Simulation summary

Sc2InGaO6 [P-3m1] by PW91 → directionally averaged hole effective mass (harmonic mean) 0.689 m0